First-principles data

| formula | system | theory | remark | F 1s core-level binding energy (CLBE, from the surface's pre-adsorption vacuum level, aligned to one measured peak) [eV] |
|---|---|---|---|---|
| amorphous HfO2 with 6.7 OH per nm² | F atom (bonded to C, and to Hf of the surface) of intact adsorbed hexafluoroacetylacetone (enol), coverage 0.84 per nm² | HSE06 ΔSCF on r²SCAN+rVV10 geometries | its lab check passed, but had no case like this; one small patch, and a learned potential made the glass; at best metastable, as a reacted form is lower; a bond of the surface opens | 693.26 |